crystal & system & method & remark & leading-edge position of the O K-edge XAS at σ$_{abs}$ = 0.25 Mb [eV] & O K-edge absorption centroid position in the 528–548 eV window [eV] & energy of the 1st of 3 peaks in the oxygen K-edge X-ray absorption spectrum [eV] & E$_{peak}$ (O K-edge XAS, 2nd of 3 peaks) [eV] & O K-edge XAS peak energy E$_{peak}$ (3rd of 3) [eV] \\
\hline
low-density a-InGaZnO$_{4}$ (ρ = 5.53 g/cm³) & O atom (neighbours Zn at 1.98 Å (which has 5 O), Zn at 1.99 Å (4 O), Zn at 2.04 Å (4 O), In at 2.05 Å (5 O)), defect-free, quenched sample 8, 1 eV broadening, energy scale calibrated to ZnO's measured peak & r²SCAN with half a core hole & such values missed their lab check; a learned potential made the glass & 531.35 & 538.80 & 536.6 & 538.5 & 544.0 \\